DFT results

* Pd6AuAl2 (Fmmm): LDA density of states within about 0.2 eV of the Fermi energy 0.398 states/eV per atom